Computed values

Compound & System & Method & Remark & Quadrupole coupling C_Q of ⁶⁷Zn [MHz] & Field-gradient asymmetry η \\
\hline
a-InZnO (In:Zn = 1:3) & Zn atom (bonded to 4 O; 2.44 Å from the defect) at interstitial H (charge -1; as H on metal; nearest metals Zn at 1.7 Å, Zn at 1.8 Å, Zn at 2.4 Å, Zn at 3.0 Å and Zn at 3.3 Å) & r²SCAN & such values missed their lab check; a learned potential made the glass; it may ionize in a larger cell; usually not the lowest form at this charge & 16.0 & 0.18 \\
a-GaZnO (Ga:Zn = 1:5) & Zn atom (bonded to 4 O; 2.51 Å from the defect) at interstitial H (charge -1; as a hydroxyl; nearest metals Zn at 2.4 Å, Zn at 2.5 Å, Zn at 2.5 Å, Zn at 2.8 Å and Zn at 3.1 Å) & r²SCAN & such values missed their lab check; a learned potential made the glass; it may ionize in a larger cell; metals trap two of the electrons, and in HSE06 such forms are almost never as stable as charge +1 & -19.3 & 0.74 \\